## Nb6WSi (Pm-3, cubic)
HSE06 results
density of states within about 0.2 eV of the Fermi energy: 0.472 states/eV per atom
shear modulus (VRH average): 83.65 GPa
VRH-averaged elastic modulus E: 220.4 GPa
elastic stiffness c11: 340.8 GPa
elastic stiffness c12: 131.6 GPa
elastic stiffness c44: 72.00 GPa

## Ag2Cu3Al5 (Cm, monoclinic), (100)-plane biaxial strain: -1.6%
LDA results
density of states within about 0.2 eV of the Fermi energy: 0.228 states/eV per atom